Simulation summary

* trigonal ZnCd5Te6 (P31m, trigonal), ε_biax = -2% in the (0001) plane: r²SCAN volume 33.2 Å³ per atom
* rock-salt BaS (Fm-3m, cubic), +2% strain along [001], no Poisson relaxation: PBE calculated smallest direct gap 2.328 eV [experiment: unstrained BaS (NaCl structure, Fm-3m): smallest direct gap = 3.94 eV (2 K, at X)]
* CdZnSeTe (P3m1), +1% biaxial strain in the (0001) plane: LDA lowest optical phonon at the zone centre (negative if imaginary) 33.71 cm⁻¹
* MnFePtNi (Pmmm), -2.4% biaxial strain in the (001) plane, other dimensions held: PBEsol (remark: doubtful) energy relative to the unstrained cell 20.82 meV/atom
* cubic KLaHfNbO6 (F-43m, cubic): PET-OMAD-S (machine-learned potential) volume 13.4 Å³ per atom
* tetragonal ordered In0.5Al0.5Sb (P-4m2, tetragonal), at a pressure of 2 GPa: r2SCAN+D3(BJ) volume 30.4 Å³ per atom
* orthorhombic TiVGe4 (F222, orthorhombic): r²SCAN density of states within about 0.2 eV of the Fermi level 0.408 states/eV per atom
* tetragonal ordered Ba0.5Sr0.5HfO3 (P4/mmm, tetragonal): PBE (remark: doubtful) hole mass (harmonic mean over directions) 1.214 m_e